r²SCAN run on Zn₂MgNa₂Se₄ [C2/m] finished: field gradient Vzz (Na) = 0.67 ×10²¹ V/m², field gradient's asymmetry (Na) = 0.25, quadrupole coupling size (Na) = 1.70 MHz, highest NQR line (Na) = 0.857 MHz, field gradient Vzz (Mg) = 2.25 ×10²¹ V/m², field gradient's asymmetry (Mg) = 0.06
r²SCAN run on In₃AuY [I4mm] finished: formation energy = -0.5 eV per atom
r²SCAN run on Re₄PrSi₂ [Cmmm] finished: elastic constant (C44) = 128 GPa, elastic constant (C55) = 151 GPa, elastic constant (C66) = 131 GPa
r²SCAN+U run on UGd₃O₇ [P1̄] finished: calculated band gap = 2.3 eV
r²SCAN+rVV10 run on cesium peroxide (Cs₂O₂) [Immm] finished: electron density of states mass = 0.93 m_e, effective density of conduction states at 300 K = 2.2e+19 per cm³, distance to the next conduction band = 0.48 eV, hole mass = 1.7 m_e, hole density of states mass = 1.7 m_e, effective density of valence states at 300 K = 5.7e+19 per cm³
r²SCAN+U run on inverse spinel nickel gallate [P4₁22] finished: largest spin moment within a sphere = 1.69 μB, best other order less best altermagnet = -6.1 meV per magnetic atom
r²SCAN+rVV10 run on Tl2SnI4 [Cmmm] finished: hole mass (along c) = 0.32 m_e, hole mass (along a) = 0.42 m_e, hole mass (along b) = 0.66 m_e
r²SCAN run on AlCm₃TiS₇ [P6₃] finished: site moments (Ti) = -1.19 μB
r²SCAN run on AgPt₅Ca₆ [Cmmm] (remark: metallic, and in good metals electrons carry most of the heat) finished: bulk over shear modulus = 2.30, longitudinal sound speed = 3.64 km/s, transverse sound speed = 1.91 km/s, mean sound speed = 2.14 km/s, Debye temperature = 229 K, minimum lattice thermal conductivity = 0.54 W/(m K)
r²SCAN run on Zn₂Au₁₀Ca [Fmmm] finished: interband ε2 (3 eV) = 6.5, interband ε2 (5 eV) = 5.2
r²SCAN+rVV10 run on SnAgGeTe₃ [P2₁/m] finished: volume = 28 Å³ per atom
HSE run on CoTlLiF₆ [P4₂nm] finished: calculated least direct gap = 2.64 eV, calculated band gap with spin-orbit coupling = 2.65 eV